Computed values

Compound; Symmetry; System; Method; Remark; Result
PdCo2Fe2; -; (101)-oriented film, around 11 Å in thickness, indices relative to the ordered structure's axes, outermost Co exchanged for Ir; PBEsol; -; work function 4.85 eV
L12 titanium trialuminide; No. 221; germanium substituting for aluminum (Ge_Al), 1 out of 24; LDA; doubtful: it includes the strain energy of another functional's geometry; substitution energy 0.53 eV
YHBrI; No. 164; 2D form, 1L; r²SCAN+rVV10; -; mean electron effective mass 2.39 electron masses
Pt12CrTi3; No. 123; neutral vacancy on the platinum sublattice (V_Pt) (site 3 of 5), 32-atom simulation cell, with respect to the elemental phases; r²SCAN+rVV10; -; formation energy 2.22 eV
Ag2CdGeSeTe3; Cm; (010) surface, 8.8 Å film; r2SCAN; -; electron affinity 4.45 eV
Y2ZrP3; I4/mmm; neutral Zr interstitial, 30-atom cell, from the pure elements; PBEsol; -; formation energy 3.51 eV
ordered Cd0.8Zn0.2S; -; (010)-oriented film, ~10 Å thick ({110} of the parent cubic lattice); LDA; -; electron affinity 4.64 eV
MnPd12Au3; P4/mmm; -; r²SCAN+rVV10; -; "density of states within about 0.4 eV of the Fermi level 1.014 states/eV per atom; largest spin moment on one atom 4.267 μB"
CoNbTe2; No. 156; -; rVV10; -; lowest optical phonon at the zone centre (negative if imaginary) 88.85 cm⁻¹
BiInAu(10-10); No. 186; film 7.8 angstroms in thickness; MGGAC; doubtful; work function 4.16 eV
Y2Se3; R-3c; (10-11) surface, 11.7 Å film; r2SCAN; -; ionization potential 5.70 eV
CuPd3Ba3; No. 12; -; MACE-MPA-0 (machine-learned potential); without LO-TO splitting; highest zone-center phonon frequency 172 cm⁻¹
Cu4Pd5W; No. 123; -; SOGGA; -; density of states within about 0.2 eV of the Fermi level 0.656 states/eV per atom
TaHf2S3Te3; -; antimony substituting for tellurium (Sb_Te) (site 2 of 3) in a sheet, 1 out of 9; HSE06; -; work function 4.69 eV
TaTiScO6(100); No. 102; film 4.7 angstroms in thickness; HSE06; -; electron affinity 3.95 eV
GaWSrO5; No. 15; niobium substituting for tungsten (Nb_W), 1 out of 4; r²SCAN+D3(BJ); doubtful: it includes the strain energy of another functional's geometry; substitution energy -2.77 eV